With ωB97M-V//ωB97X-D3(BJ), we obtain for the gas-phase EI fragmentation pathway CBr<sub>3</sub> + e⁻ → CBr<sub>2</sub> + Br⁺ + 2e⁻ (remark: not checked against measurements) a reaction threshold energy from thermochemistry at 0 K of 13.94 eV.

Calculations on an N DB with two Si back bonds near the Si<sub>3</sub>N<sub>4</sub>/GaN interfaces on the polar faces (4.8 Å into the amorphous Si3N4 from interface 2, the N face, (000-1), of GaN against Si3N4, total charge 0, reaction: N• + H2 → N-H + H) with LC-ωPBE (remark: one path at one site in one model; not checked against measurements) yield an initial-state energy relative to the isolated neutral dangling bond and gas-phase H<sub>2</sub> of 0.43 eV, a ΔE<sub>TS</sub> vs. DB⁰ + H<sub>2</sub>(g) of 0.60 eV, a relative energy of the final state (zero: separated neutral dangling bond and H<sub>2</sub> gas molecule) of -0.17 eV and an asymptotic reaction energy (separated reactants to separated products) of -0.35 eV.

Calculations on hexafluorobutadiene adsorbed on α-cristobalite SiO2(101) with 2.4 OSiMe3 and 2.4 OH per nm² (coverage 0.61 per nm², reacted: C5H3F6 (with CH3 from the surface, on Si)) with r2SCAN+rVV10 (remark: not checked against measurements; one of several forms of this termination; other products may be lower) yield a reactive adsorption energy E<sub>ads</sub> vs. gas-phase adsorbate (more negative = stronger binding) of -1.52 eV.

Calculations on Sn<sub>2</sub>IrCa (Cmcm) (r2SCAN-relaxed structure, a < c < b) with r2SCAN yield an average carrier speed at the Fermi level of 6.71 ×10⁵ m/s.

Calculations on the gas-phase reaction Zr(OH) → Zr + OH with r2SCAN-D4//PBE0-D3(BJ) (remark: not checked against measurements; spin-orbit coupling is treated only roughly; a ground state's spin is unsure) yield an enthalpy of bond dissociation at 298 K of 502.5 kJ mol⁻¹.

Calculations on Ta(HF)(NH)F<sub>4</sub>* on the N-terminated ε-TaN(10-11) surface with optB88-vdW//rev-vdW-DF2 (remark: the same calculation in rev-vdW-DF2 missed its lab check; a bond is so stretched that an adsorbate may be little more than its pieces; some starts fell apart, so it may be short-lived) yield a formation energy taking Ta(s), HF(g), NH<sub>3</sub>(g) and H<sub>2</sub>(g) as the reference states of -9.37 eV.

Calculations on a Ga atom (bonded to 4 O; 3.15 Å from the defect) at interstitial H (charge -1; as H on metal; nearest metals Zn at 1.6 Å, Ga at 2.6 Å, Ga at 2.7 Å, Ga at 3.1 Å and Ga at 3.1 Å) in amorphous In-Ga-Zn oxide (In:Ga:Zn = 2:3:1) with HSE06 on r2SCAN geometries (remark: such values missed their lab check; a learned potential made the glass; usually not the lowest form at this charge) yield a ⁷¹Ga NMR quadrupolar coupling parameter C_Q of -19.8 MHz.

With r2SCAN+rVV10, we obtain for 6-atom Co nanocluster on adsorbate-free beta-Mo<sub>2</sub>N(001) (putative global minimum, unreacted with the surface) (remark: this method missed its lab check; rests on an intact structure that is metastable against reacting with the surface; the program warned about an electronic state; the slab's magnetism may be an artefact; a cluster changed between flat and heaped in this method; the flat form isn't level) an E_(N−1) + E<sub>1</sub> − E<sub>N</sub> (adsorbed clusters and isolated adatom) of 0.34 eV.

With LDA on r2SCAN+rVV10 geometries, we obtain for Si in place of Hf at the 180° domain wall on (100) in polar orthorhombic (Pca21) HfO2 (with the tetragonal pattern kept and the polar layers in register, charge 0, defect at (0, 0, 0) of the non-polar parent's cell, one defect per 51 Å² of wall) (remark: not checked against measurements; the fixed cell favours places midway through a step; the wall is held partway through a step, so it depends on the defects' spacing) an E<sub>bind</sub> (defect–wall, positive when attractive) of 0.638 eV.

With HSE06-D3(BJ)//r2SCAN+rVV10, we obtain for MoO2Cl2 adsorbed on a full inhibitor layer of 1-octanethiol (bound by OctSH + OH* → C8H17S* + H2O; 4.5 per nm²) on amorphous Al2O3 with 7.2 OH per nm² (1.11 nm² cell) (remark: not checked against measurements; one patch of a glass that a learned potential made; the slab has a lower form) a molecular E<sub>ads</sub>, negative for exothermic adsorption of -0.45 eV.

With LDA, we obtain for HfO<sub>2</sub> (Pca2₁) ((011) film, -3% epitaxial strain) (remark: not checked against measurements) a mean static dielectric constant at fixed strain of 20.3, an out-of-plane static relative permittivity of the film, strain-clamped of 21.9, an average high-frequency dielectric constant ε<sub>∞</sub> of 5.18, a static dielectric tensor component ε<sub>11</sub> at fixed strain, with 1 along the long axis a of 17.4, a strain-clamped static dielectric constant ε<sub>bb</sub> of 22.6 and a low-frequency dielectric constant along [001], the polar axis, at constant strain of 20.8.

With LAK ΔSCF on r2SCAN geometries, we obtain for an O atom (of a hydroxyl; neighbours Ga at 1.85 Å (which has 4 O), Ga at 1.99 Å (5 O); H at 0.982 Å; 0.98 Å from the defect) at interstitial H (charge +1; as a hydroxyl; nearest metals Ga at 2.3 Å, Zn at 2.5 Å, Zn at 2.6 Å, Ga at 2.6 Å and Zn at 2.8 Å) in amorphous InGaZnO<sub>4</sub> quenched at 270 K/ps (remark: a learned potential made the glass; includes a lasting rearrangement of the glass; without the cell's charged background, about 0.2 eV higher per unit of positive charge) a ΔBE(O 1s) relative to the O mean in the defect-free film of 1.73 eV.

Calculations on an Al adatom on the (311) surface of fcc Al (ideal truncation of the bulk crystal) with RPBE + transition-state theory with an assumed prefactor (remark: the same calculation in r2SCAN missed its lab check; no saddle was resolved above the path's highest minimum; the saddle point is unconfirmed) yield a log₁₀(D<sub>∥</sub> / cm² s⁻¹) of the defect at 300 °C, parallel to [0-11] of -5.0, a lg(δD) for surface mass transport along [0-11], δD in cm³/s, T = 100 °C of -17.2, a lg(δD) for surface mass transport along [0-11], δD in cm³/s, T = 300 °C of -14.9 and a lg(δD) for surface mass transport along [0-11], δD in cm³/s, T = 400 °C of -14.3.

With r2SCAN, we obtain for a Zn atom (bonded to 4 O; 3.50 Å from the defect) at an O vacancy (charge 0; the missing O was bonded to 2 In and 2 Zn; nearest metals Zn at 1.6 Å, Zn at 1.8 Å, In at 1.9 Å, In at 2.8 Å and Zn at 2.9 Å) in amorphous indium zinc oxide with an atomic In:Zn ratio of 1:3 (remark: not checked against measurements; a learned potential made the glass; with the core hole its sign may differ) a Zn 1s BE shift (initial state only) vs. mean Zn BE of the defect-free film of 0.30 eV and an initial-state Zn 1s core-level binding energy shift relative to the same atom in the defect-free structure of -0.02 eV.

Calculations on Cl<sub>2</sub> adsorbate on a clean MgO(100) substrate (associative (non-dissociative) adsorption at 0.71 nm⁻²) with ωB97M-V//r2SCAN+rVV10 (remark: not checked against measurements) yield an E<sub>ad</sub> (negative values indicate attraction to the surface) of -0.32 eV.

With B3LYP-D4/C-PCM with no outer waters, we obtain for the aqueous [ReO<sub>3</sub>(OH)(H<sub>2</sub>O)] complex (distorted trigonal bipyramidal, singlet) a harmonic wavenumber of the highest-frequency mode of 3816 cm^-1.